compound & space group & case & theory & calculated widest gap near the Fermi level [eV] & calculated gap between filled and empty levels [eV] & measured \\
\hline
Na6OTe2 & P-3m1 & neutral Cu interstitial, 27-atom cell & r2SCAN+D3(BJ) & 1.445 & 0.000 & - \\
In8 S3 Se3 Te2 & - & freestanding sheet & HISS & 2.265 & 2.265 & - \\
Al1 Cl6 Fr2 Na1 & Fm$\bar{3}$m & - & HSE & 5.383 & 5.383 & - \\
arsenic(III) selenide & C2/m & Rh substitutional on As (Rh$_{As}$) (6-fold site), 1 in 12 & DD-RSH-CAM & 1.024 & 1.024 & undoped As2Se3 (amorphous): optical gap 1.76 eV (298 K, Tauc gap) \\